At the RPBE-D3//r2SCAN+rVV10 level, Si(OEt)4 adsorbed on α-cristobalite SiO2(101) with 4.9 Si-CH3 per nm² (adsorbed as the whole molecule, 0.61 per square nanometre) (remark: not checked against measurements) shows a binding energy to the surface (negative if bound) of -0.65 eV.